SnMg2SiAs4 (I-4); r²SCAN (remark: without LO-TO splitting); highest zone-center phonon frequency: 379 cm-1
W2Pd2TiHf (Imm2); PET-OMat-S (machine-learned potential); formation energy: -0.06 eV/atom